DFT results

Within rev-vdW-DF2, a 2D sheet of GeBiSbSe4 (remark: doubtful) is found to have an ionization energy of 5.14 eV.